Calculated properties

Q: What does rev-vdW-DF2 give for the band of the Si-O stretch of O bonded to two Si (mixed with the O-Si stretch of SiH3 bonded to O; one mode per cell) at the reacting site after the step O-H* + SiH3(NiPr2) → O-SiH3* + HNiPr2 on amorphous SiO₂ surface with 4.1 OH groups per nm² (1.5 nm² cell) (remark: such values missed their lab check in r2SCAN+rVV10; one small patch, and a learned potential made the glass; the product may have lower forms)?
A: The ν̃_harm is 1081 1/cm.

Q: What does DFT-r2SCAN give for interstitial Li next to interstitial O in diamond cubic Si in Fd-3m (charge +1, Cs symmetry, local vibrational mode: the highest of 4)?
A: The ν_harm is 1039 1/cm, the harmonic vibrational frequency (64-site supercell, single k-point) is 1056 1/cm and the ω_harm (¹⁶O→¹⁸O at defect O) is 991 1/cm.

Q: What does DFT-PBEsol give for the band of the antisymmetric deformation of SiH3 bonded to Si (2 modes per cell) at the reacting site after the step SiH2(g) + H* → SiH3* (at a surface Si atom at a step's edge; with very narrow terraces) on (0001̄)-oriented 4H-SiC with bilayer surface steps and an adlayer of H (2.6 nm² cell) (remark: the product may have lower forms)?
A: The intensity-weighted band center in the harmonic approximation is 893 1/cm.

Task: estimate the DFT-r2SCAN result for Si replacing Hf complexed with N replacing O (SiHf–NO) in monoclinic HfO₂ (charge -1, at a 4-fold site of O, C1 symmetry, local vibrational mode: the highest of 2, mainly a stretch of O-Si) (remark: its lab check passed, but had no case like this).
Answer: ν_harm 873 1/cm and wavenumber ν̃ in the harmonic approximation (Si-30 replacing Si-28 on the defect's Si site) 866 1/cm